First-principles data

Hf2NbAl in P4/mmm, neutral Hf vacancy, 32-atom cell; HSE06; density of states within about 0.4 eV of the Fermi energy 0.786 states/eV per atom
ordered Hg0.8Zn0.2Se0.8Te0.2 in Imm2, no. 44; PBEsol; K0 51 GPa
Pd3InSn in C2/m; r²SCAN; density of states within about 0.2 eV of the Fermi energy 0.298 states/eV per atom
CaMg4Rh in Pmma, no. 51, Mg_Ca^{0}, supercell of 24 atoms; r²SCAN+SOC; density of states within about 0.4 eV of the Fermi energy 0.484 states/eV per atom